With r²SCAN, we obtain for K2SrNpF8 (space group Pmmm) a neptunium site moment of 2.60 μB.
With r²SCAN, we obtain for Sc6Sn2O (space group Fm-3m) a bare conduction-electron plasma energy Ep of 2.58 eV, a lowest plasmon excitation energy of 13.97 eV, a solar absorptance of an opaque sample of 51 %, a fraction of daylight transmitted by a 10-nm-thick film of 37 % and an avg. Im ε_inter for λ from 800 to 2500 nm of 32.
Calculations on SrAg2CuF6 (space group P21/c) with r²SCAN yield a stiffness coefficient c11 of 92.9 GPa, a stiffness coefficient c12 of 69.9 GPa, a stiffness coefficient c13 of 52.0 GPa, a stiffness coefficient c22 of 104 GPa, a stiffness coefficient c23 of 48.9 GPa and a stiffness coefficient c33 of 72.6 GPa.
With r2SCAN+rVV10, we obtain for NiIn2Te4 (space group P1) a DOS at EF with SOC of 0.04 per eV per atom.
Calculations on LaCoF7 (space group P21/c) with r2SCAN+U yield a m* of holes at 5° from the normal to (001) of 14 mₑ, a mh* (5° from a) of 23 mₑ and a hole effective mass along b of 31 mₑ.
Calculations on InAlO3 (space group Pnma) with r²SCAN yield an average electron effective mass of 0.31 mₑ.
With r²SCAN, we obtain for Ba2Mg2Al15 (space group R-3m) a volume-specific absorption cross-section σ_abs/V of a small sphere in H₂O (400–700 nm) of 7.7 μm²/μm³ and a volume-specific absorption cross-section σ_abs/V of a small sphere in H₂O (700–1350 nm) of 2.2 μm²/μm³.
Calculations on Ba2OS (space group Pmn21) with r2SCAN+rVV10 yield an average electron effective mass of 0.49 mₑ.
Calculations on RbCuCrTe2Se (space group P21/m) with r2SCAN+rVV10 yield a volume of 27 Å³ per atom.
With r²SCAN, we obtain for Ni3AgZn4 (space group R-3m) a R(450 nm) of 35 %, a R(550 nm) of 48 %, a R(633 nm) of 59 % and a R(650 nm) of 61 %.
Calculations on Cu7ZnSi2 (space group I4/mmm) with r²SCAN yield a volume of 13 Å³ per atom.
Calculations on MnIrP (space group Pnma) with r²SCAN yield a bulk elastic modulus of 167 GPa.
With r²SCAN, we obtain for SrAg2AuIn (space group Imm2) a stiffness coefficient c44 of 21.2 GPa, a stiffness coefficient c55 of 20.7 GPa and a stiffness coefficient c66 of 18.1 GPa.
With r²SCAN, we obtain for YAuGe (space group P-62m) an interband contribution to ε2 at 0.5 eV of 22, an interband contribution to ε2 at 0.75 eV of 18, an interband contribution to ε2 at 1 eV of 24, an interband contribution to ε2 at 1.25 eV of 26, an interband contribution to ε2 at 1.5 eV of 24 and an interband contribution to ε2 at 2 eV of 20.
With r2SCAN+U, we obtain for TiTaMoO6 (space group P-31c) a band gap pressure coefficient of -11.8 meV/GPa, a calculated dE_g/d ln V of 2.18 eV, a calculated volume deformation potential of the minimum direct band gap of 1.76 eV, a logarithmic volume derivative of the magnetic moment of 0.26 and a bulk modulus −V(∂P/∂V) of 185 GPa.
Calculations on Rb2AuNpO6 (space group I4/mmm) with r²SCAN yield a number of electrons in occupied 5f states per Np atom of 3.6, a centroid of the occupied Np 5f PDOS (E_VBM = 0) of -2.63 eV, a number of electrons in occupied 2p states per O atom of 4.7 and a centroid of the occupied O 2p PDOS (E_VBM = 0) of -2.67 eV.